| formula | symmetry | system | functional | remark | result |
|---|---|---|---|---|---|
| AgNCO | P21/m | As substituting for O, 1 in 8 | HLE16 | - | net spin moment of the cell 1 μB; largest spin moment on one atom 0.396 μB |
| MgBi2O6 | P42/mnm | Au substituting for Mg, 1 in 4 | DFT-r2SCAN | doubtful | net spin moment of the cell 1.036 μB |
| trigonal In3PAs2 | P3m1, #156 | neutral indium vacancy (site 3 of 6), calculated in a cell of 48 atoms | SCAN+rVV10 | doubtful: the moment doesn't fit the electron count, so bands are partly filled on this k-mesh | net spin moment of the cell 0.557 μB; largest spin moment on one atom 0.092 μB |
| rhombohedral Nb2WCo8Al | R3m, #160 | rhenium dopant on a tungsten site, 1 out of 4 | DFT-PBEsol | doubtful | net spin moment of the cell 6.496 μB |
| orthorhombic InGa3P3As | Amm2, #38 | neutral arsenic vacancy, calculated in a cell of 32 atoms | DFT-r2SCAN | - | net spin moment of the cell 0.997 μB; largest spin moment on one atom 0.101 μB |
| rhombohedral MgMn2SnO6 | R3, #146 | hydrogen dopant on an oxygen site (site 1 of 2), 1 out of 24 | DFT-PBEsol | - | net spin moment of the cell 33 μB; largest spin moment on one atom 3.797 μB |
| trigonal InGa3Se2S2 | P-3m1, #164 | germanium dopant on a gallium site (next to 1 Ga and 3 Se), 1 out of 18 | MS-PBEl | doubtful | net spin moment of the cell 0.250 μB; largest spin moment on one atom 0.044 μB |
| AgTaCl6 | R-3 | Ni substituting for Ag, 1 in 4 | DFT-r2SCAN | - | net spin moment of the cell 1 μB; largest spin moment on one atom 1.454 μB |
| RhSbS3 | - | Ni substituting for Rh in a sheet, 1 in 8 | HISS | doubtful | net spin moment of the cell 3 μB |
| monoclinic CaTiP2O8 | C2/m, #12 | neutral phosphorus vacancy, calculated in a cell of 36 atoms | MGGAC | - | net spin moment of the cell 1.005 μB; largest spin moment on one atom 0.358 μB |
| CsRb2YI6 | R3 | Se substituting for I (site 1 of 2), 1 in 18 | DFT-PBEsol | - | net spin moment of the cell 1 μB; largest spin moment on one atom 0.464 μB |
| monoclinic MgV2O6 (magnesium metavanadate) | C2/m, #12 | tin dopant on a vanadium site, 1 out of 12 | HISS | - | net spin moment of the cell 1 μB; largest spin moment on one atom 0.839 μB |
| monoclinic Mg3Cd2Zn3O8 | Pm, #6 | neutral cadmium vacancy (site 2 of 2), calculated in a cell of 32 atoms | HLE16 | - | net spin moment of the cell 2 μB; largest spin moment on one atom 0.679 μB |
| cubic LuF3 (lutetium fluoride) | Pm-3m, #221 | neutral hydrogen in an interstitial position, calculated in a cell of 32 atoms | r2SCAN+D3(BJ) | - | net spin moment of the cell 1 μB; largest spin moment on one atom 0.903 μB |
| monoclinic Mg4TiSiO8 | C2/m, #12 | aluminum dopant on a silicon site, 1 out of 4 | DFT-PBEsol | - | net spin moment of the cell 0.983 μB; largest spin moment on one atom 0.071 μB |
| D03 Fe3Ga | Fm-3m, #225 | zirconium dopant on an iron site (next to 8 Fe), 1 out of 24 | MS1 | - | net spin moment of the cell 54.73 μB; largest spin moment on one atom 2.580 μB |